When Zn6TiO8 (Fm-3m, #225) is calculated with DFT (LDA), the hole conductivity effective mass (directional harmonic mean) is 0.840 m_e.
We ran DFT (PBEsol) on ScKSe2 (R3m, #160) and found that its enthalpy of formation is -1.51 eV per atom.